Computed values

ωB97X-D3(BJ) predicts that gaseous SnF4(PH3) (name: tetrafluoro(phosphine)tin) has a maximum F-Sn-P angle of 179 deg.